DFT results

V₅Mn₄Cu intermetallic (P4/mmm) / DFT-PBEsol / density of states within about 0.2 eV of the Fermi level 0.576 states/eV per atom
Sc₄Pt₂PdNi intermetallic (R3̄m) / DFT (LDA) / density of states within about 0.2 eV of the Fermi level 0.679 states/eV per atom
La3Te4 (R-3m) / optB88-vdW / density of states within about 0.2 eV of the Fermi level 0.400 states/eV per atom
Ni3Sn4 (C2/m) / BEEF-vdW / density of states within about 0.2 eV of the Fermi level 0.408 states/eV per atom
CrB3 (R-3m), on the lattice of MoB3 / DFT-PBEsol (remark: doubtful: the average over energy may be far from the value at the Fermi level itself, and can even change the other way) / density of states within about 0.2 eV of the Fermi level 0.417 states/eV per atom
Rh₅Al₃ intermetallic (Cmmm), +1% biaxial strain in the (001) plane, other dimensions held / SCAN+rVV10 / density of states within about 0.2 eV of the Fermi level 0.527 states/eV per atom
lutetium ruthenium gallium carbide (LuRu₂GaC) (Cmcm) / vdW-DF2 / density of states within about 0.2 eV of the Fermi level 0.478 states/eV per atom
Hf₂Ti₂MoIr₃ intermetallic (I4̄m2), +1% biaxial strain in the (001) plane, other dimensions held / SCAN+rVV10 (remark: doubtful: the average over energy may be far from the value at the Fermi level itself, and can even change the other way) / density of states within about 0.2 eV of the Fermi level 0.420 states/eV per atom
gadolinium nickel gallium germanide (GdNiGa₄Ge₂) (R3̄m) / DFT-PBEsol / density of states within about 0.2 eV of the Fermi level 0.221 states/eV per atom / spin polarisation near the Fermi level 8.03 % / largest spin moment on one atom 6.765 μB
Hf₂TaSe₃Te₃ (P3m1) / r2SCAN+rVV10 / density of states within about 0.2 eV of the Fermi level 0.393 states/eV per atom
Mn6O (P-31m) / DFT-PBEsol / density of states within about 0.2 eV of the Fermi level 1.144 states/eV per atom
Sc₄FePd intermetallic (P4/mmm), on the lattice of Sc4FeCo / PBEsol+SOC / density of states within about 0.2 eV of the Fermi level 0.876 states/eV per atom
niobium(IV) sulfide (P6̄m2), at 4 GPa / HSE03 / density of states within about 0.2 eV of the Fermi level 0.725 states/eV per atom / mean Fermi velocity 3.501 10⁵ m/s
FePt3 (R-3m) / optB88-vdW / density of states within about 0.2 eV of the Fermi level 1.037 states/eV per atom / mean Fermi velocity 4.211 10⁵ m/s / spin polarisation near the Fermi level -1.25 % / largest spin moment on one atom 2.889 μB; vs lab value: FePt3 (Cu3Au type, Pm-3m): ordered moment 3.3 μB (for Fe, 0 K, saturation moment)
W₂VS₃Se₃ (Cm), +1.5% biaxial strain in the (100) plane / DFT (LDA) / density of states within about 0.2 eV of the Fermi level 0.383 states/eV per atom
AgZn₅ intermetallic (P6̄2m) / DFT-PBEsol / density of states within about 0.2 eV of the Fermi level 0.156 states/eV per atom / shear modulus (Hill average) 52.00 GPa / Young's modulus (Hill average) 133.6 GPa / elastic constant C11 164.4 GPa / elastic constant C13 80.12 GPa / elastic constant C33 166.7 GPa
NbSnSSe3 (Cm) / DFT-HSE06 / density of states within about 0.2 eV of the Fermi level 0.259 states/eV per atom
W₂MoCo₃ intermetallic (Pmm2) / HISS (remark: doubtful: the k-mesh, or the interpolation on it, may be too coarse) / density of states within about 0.2 eV of the Fermi level 0.571 states/eV per atom
YPd intermetallic (Pm3̄m) / DFT-HSE06 / density of states within about 0.2 eV of the Fermi level 0.465 states/eV per atom / mean Fermi velocity 9.467 10⁵ m/s
InNbS3 (P21/m), +1% biaxial strain in the (100) plane, other dimensions held / rev-vdW-DF2 / density of states within about 0.2 eV of the Fermi level 0.202 states/eV per atom / energy relative to the unstrained cell 1.460 meV/atom / mean in-plane stress, positive in tension 1.315 GPa
PtCu5Al4 (P3m1), -3.6% biaxial strain in the (0001) plane / WC (remark: doubtful) / density of states within about 0.2 eV of the Fermi level 0.297 states/eV per atom
hafnium tantalum tin sulfide (HfTaSnS₆) (Cm) / HSE06+D3(BJ) / density of states within about 0.2 eV of the Fermi level 0.151 states/eV per atom
Re₂S₂SeTe, 2D form / WC+SOC / density of states within about 0.2 eV of the Fermi level 0.332 states/eV per atom
VAu3 (Pm-3m), on the lattice of VRh3 / DFT-r2SCAN / density of states within about 0.2 eV of the Fermi level 0.594 states/eV per atom / mean Fermi velocity 3.304 10⁵ m/s / spin polarisation near the Fermi level 27.10 % / shear modulus (Hill average) 67.56 GPa / Young's modulus (Hill average) 193.2 GPa / elastic constant C11 494.0 GPa